At the r2SCAN meta-GGA level, vacancy-compensated Al-doped Pca2₁ Hf<sub>0.25</sub>Zr<sub>0.75</sub>O<sub>2</sub>, Al on 6.25% of cation sites and vacancies on 1.56% of O sites (zero stress, single Zr<sub>23</sub>Hf<sub>7</sub>Al<sub>2</sub>O<sub>63</sub> SQS cell, homogeneous polarization switching with polar and spacer layers interchanged) (remark: the same calculation in r2SCAN+rVV10 missed its lab check; real films switch at far lower fields) shows a forward intrinsic coercive field (maximum-slope estimate from the switching path) of 6.8 MV/cm and an ideal coercive field from the steepest point of the switching energy profile, backward of 3.9 MV/cm. At the DFT-LDA level, wurtzite ZnS with Mg on 41.7% of the cation sites (stress-free, one quasi-random Zn28Mg20S48 cell, uniform polarization reversal through the layered hexagonal structure) (remark: the same calculation in r2SCAN+rVV10 missed its lab check; real films switch at far lower fields) shows a forward intrinsic coercive field (maximum-slope estimate from the switching path) of 28.4 MV/cm and an ideal coercive field from the steepest point of the switching energy profile, backward of 28.5 MV/cm. According to r2SCAN+rVV10, vacancy-compensated La-doped Pca2₁ HfO<sub>2</sub>, La on 6.25% of cation sites and vacancies on 1.56% of O sites (biaxially strained (-1%) (001) film, single Hf<sub>30</sub>La<sub>2</sub>O<sub>63</sub> SQS, coherent polarization reversal by exchange of the polar and nonpolar spacer layers) (remark: this method missed its lab check; real films switch at far lower fields) has a forward intrinsic coercive field (maximum-slope estimate from the switching path) of 14.9 MV/cm and an ideal coercive field from the steepest point of the switching energy profile, backward of 7.3 MV/cm. At the DFT-LDA level, wz-GaN:Mg,Ge with 16.7% Mg and 16.7% Ge as percentages of all cation sites (cell relaxed to zero stress, single Ga<sub>32</sub>Mg<sub>8</sub>Ge<sub>8</sub>N<sub>48</sub> SQS, all units switched together via the layered hexagonal phase) (remark: the same calculation in r2SCAN+rVV10 missed its lab check; real films switch at far lower fields) shows a forward intrinsic coercive field (maximum-slope estimate from the switching path) of 39.3 MV/cm and an ideal coercive field from the steepest point of the switching energy profile, backward of 39.5 MV/cm. At the r2SCAN meta-GGA level, vacancy-compensated Gd-doped Pca2₁ HfO<sub>2</sub>, Gd on 6.25% of cation sites and vacancies on 1.56% of O sites (biaxially strained (+1%) (111) film, single Hf<sub>30</sub>Gd<sub>2</sub>O<sub>63</sub> SQS, coherent polarization reversal by exchange of the polar and nonpolar spacer layers) (remark: the same calculation in r2SCAN+rVV10 missed its lab check; another path to the same state is lower; real films switch at far lower fields) shows a forward intrinsic coercive field (maximum-slope estimate from the switching path) of 13.2 MV/cm and an ideal coercive field from the steepest point of the switching energy profile, backward of 12.0 MV/cm. According to r2SCAN meta-GGA, wz-Al<sub>0.67</sub>Sc<sub>0.33</sub>N:Mg,Si with 2.08% Mg and 2.08% Si as percentages of all cation sites (cell relaxed to zero stress, single Al<sub>30</sub>Sc<sub>16</sub>SiMgN<sub>48</sub> SQS, all units switched together via the layered hexagonal phase) (remark: the same calculation in r2SCAN+rVV10 missed its lab check; real films switch at far lower fields) has a forward intrinsic coercive field (maximum-slope estimate from the switching path) of 13.6 MV/cm and an ideal coercive field from the steepest point of the switching energy profile, backward of 13.1 MV/cm. At the r2SCAN meta-GGA level, wz-ZnO:Na,Y with 16.7% Na and 16.7% Y as percentages of all cation sites (cell relaxed to zero stress, single Zn<sub>32</sub>Na<sub>8</sub>Y<sub>8</sub>O<sub>48</sub> SQS, all units switched together via the layered hexagonal phase) (remark: the same calculation in r2SCAN+rVV10 missed its lab check; real films switch at far lower fields) shows a forward intrinsic coercive field (maximum-slope estimate from the switching path) of 9.5 MV/cm and an ideal coercive field from the steepest point of the switching energy profile, backward of 8.2 MV/cm. At the r2SCAN meta-GGA level, polar orthorhombic (Pca21) Hf0.5Zr0.5O2 with Al on 6.25% of the cation sites and W on 3.12% of the cation sites (stress-free, one quasi-random Zr15Hf14Al2WO64 cell, uniform polarization reversal through the tetragonal structure) (remark: the same calculation in r2SCAN+rVV10 missed its lab check; the tetragonal structure is distorted; real films switch at far lower fields) shows a forward intrinsic coercive field (maximum-slope estimate from the switching path) of 8.5 MV/cm and an ideal coercive field from the steepest point of the switching energy profile, backward of 7.2 MV/cm. According to r2SCAN+rVV10, wz-AlN:Ga,La with 12.5% Ga and 12.5% La as percentages of all cation sites (cell relaxed to zero stress, single Al<sub>36</sub>Ga<sub>6</sub>La<sub>6</sub>N<sub>48</sub> SQS, all units switched together via the layered hexagonal phase) (remark: this method missed its lab check; real films switch at far lower fields) has a forward intrinsic coercive field (maximum-slope estimate from the switching path) of 31.6 MV/cm and an ideal coercive field from the steepest point of the switching energy profile, backward of 31.7 MV/cm.